Simulation summary

Task: estimate the HSE06 result for interstitial N2 in amorphous In-Zn-O (In:Zn = 1:3) (mean over sites beside voids) (remark: a learned potential made the glass; not checked against measurements; a lower hop is often missed; one hop doesn't show how mobile it is; the sites that gave a value needn't be typical).
Answer: lowest single-hop barrier (charge 0, N2 moves to another place) 1.46 eV